Calculated properties

Crystal, Space group, System, Functional, Remark, Result
"bare NiSi (010) substrate (Pnma axes, b < a, c)", -, "surface Si atom (bonded to 4 Ni and Si, and to W of the adsorbate; 0.1 Å above the adsorbate-free surface's top heavy atom) beside reacted WF6 (split into F5W (on Si) and F (on Si)), coverage 0.89 × 10¹⁴ cm⁻²", r²SCAN on r²SCAN+rVV10 geometries, "the thin slab distorts; the surface is metastable, as it has a lower form; other products may be lower", ground-state q_Bader(Si) 0.40 e; atoms-in-molecules (AIM) charge on Si with the core vacancy present and its charge counted -0.50 e
"Si(100)-p(2×2) (clean, buckled dimers)", -, "surface Si atom (bonded to 3 Si, and to O of the adsorbate; 0.4 Å below the adsorbate-free surface's top heavy atom) beside intact adsorbed EtCOOH, coverage 0.85 × 10¹⁴ cm⁻²", r²SCAN on r²SCAN+rVV10 geometries, -, ground-state q_Bader(Si) 0.81 e; atoms-in-molecules (AIM) charge on Si with the core vacancy present and its charge counted -0.32 e
α-quartz SiO2, P3221, "F on O's site next to a vacancy of O, charge +1", DFT (r2SCAN), -, Bader charge on a single Si atom at 0.8 Å from the defect centre 2.06 e; Bader charge on a single O atom at 2.0 Å from the defect centre -1.61 e; Bader charge on a single O atom at 2.2 Å from the defect centre -1.60 e; Bader charge on a single Si atom at 2.2 Å from the defect centre 2.81 e; Bader charge on a single O atom at 2.6 Å from the defect centre -1.62 e; Bader charge on a single Si atom at 2.8 Å from the defect centre 3.23 e
4H-SiC, -, "vacancy–F defect pair (V_C–F_C), 4H polytype, charge +3, on the C site with 4 Si at 1.89 Å and the C site with 4 Si at 1.88 to 1.90 Å, atom: Si with 2 C at 1.93 to 1.94 Å and 1 Si at 2.36 Å, 1.4 Å from the defect", DFT (r2SCAN), the vacancy's electrons may be shared out unevenly, Si Bader charge q (ground state) 1.09 e; Bader charge difference Δq of Si (defective minus pristine crystal) -1.64 e
orthorhombic Si₂N₂O, Cmc2₁, "O–N defect pair (O_N–N_O), defect charge of 0", DFT (r2SCAN), -, Bader charge on a single Si atom at 1.1 Å from the defect centre 3.06 e; Bader charge on a single N atom at 1.4 Å from the defect centre -2.22 e; Bader charge on a single O atom at 1.4 Å from the defect centre -1.68 e; Bader charge on a single Si atom at 2.2 Å from the defect centre 3.15 e; Bader charge on a single N atom at 2.4 Å from the defect centre -2.31 e; Bader charge on a single N atom at 2.5 Å from the defect centre -2.31 e
pristine β-Si₃N₄(0001), -, surface Si atom (bonded to 3 N; 0.5 Å below the surface's top heavy atom; one of 9 alike), r²SCAN on r²SCAN+rVV10 geometries, "the surface is metastable, as it has a lower form; less sure, as electrons probably drifted into a level that the hole pulls down", atoms-in-molecules (AIM) charge on Si with the core vacancy present and its charge counted 2.68 e
"bare CoSi2(111), ending in a Si-Co-Si trilayer", -, "Si atom (in C3H9Si; bonded to 3 C, and to Co of the surface) of reacted SiHMe3 (split into C3H9Si (on Co) and H (on Co and Si)), coverage 0.91 per nm²", r²SCAN on r²SCAN+rVV10 geometries, other products may be lower, ground-state q_Bader(Si) 2.16 e; atoms-in-molecules (AIM) charge on Si with the core vacancy present and its charge counted 1.20 e; change in adsorbate Bader electron population from the ground state to the core-hole state (overestimates electron transfer) 0.84
pristine MgO (100) facet, -, "Si atom (in C3H9Si; bonded to 3 C, and to O of the surface) of the adsorbed product of the step SiMe3(NMe2) → SiMe3* + NMe2*, coverage 0.71 × 10¹⁴ cm⁻²", r²SCAN on r²SCAN+rVV10 geometries, the product may have lower forms, ground-state q_Bader(Si) 2.87 e; atoms-in-molecules (AIM) charge on Si with the core vacancy present and its charge counted 2.08 e; change in adsorbate Bader electron population from the ground state to the core-hole state (overestimates electron transfer) 0.27
a-InGaZnO₄ (6.9 OH/nm²), -, "Si atom (bonded to 3 C, and to O of the surface) of intact adsorbed SiMe3Cl, coverage 0.86 × 10¹⁴ cm⁻²", r²SCAN on r²SCAN+rVV10 geometries, "one small patch, and a learned potential made the glass; the surface is metastable, as it has a lower form; partly dissociated, with a bond stretched by over 18%; at best metastable, as a reacted form is lower", ground-state q_Bader(Si) 2.80 e; atoms-in-molecules (AIM) charge on Si with the core vacancy present and its charge counted 1.87 e; change in adsorbate Bader electron population from the ground state to the core-hole state (overestimates electron transfer) 0.22
bare Cu(111) surface, -, "Si atom (in ISi; bonded to I, and to 3 Cu of the surface) of reacted SiI4 (split into ISi (on Cu) and 3 × I (on Cu)), coverage 1.14 × 10¹⁴ cm⁻²", r²SCAN on r²SCAN+rVV10 geometries, other products may be lower, ground-state q_Bader(Si) 0.74 e; atoms-in-molecules (AIM) charge on Si with the core vacancy present and its charge counted -0.18 e; change in adsorbate Bader electron population from the ground state to the core-hole state (overestimates electron transfer) 1.53
bare C54-TiSi2(001), -, "surface Si atom (bonded to 4 Ti and 2 Si, and to Al of the adsorbate; 0.1 Å below the adsorbate-free surface's top heavy atom) beside intact adsorbed AlMe2Cl, coverage 0.64 per nm²", r²SCAN on r²SCAN+rVV10 geometries, "the thin slab distorts; the surface is metastable, as it has a lower form; at best metastable, as a reacted form is lower", ground-state q_Bader(Si) -1.04 e; atoms-in-molecules (AIM) charge on Si with the core vacancy present and its charge counted -1.42 e
bare RuAl(110), -, "Si atom (bonded to O and 3 C) of intact adsorbed SiMe3(OH), coverage 1.00 per nm²", r²SCAN on r²SCAN+rVV10 geometries, the hole is probably overscreened in this small cell, atoms-in-molecules (AIM) charge on Si with the core vacancy present and its charge counted 2.21 e; change in adsorbate Bader electron population from the ground state to the core-hole state (overestimates electron transfer) 0.36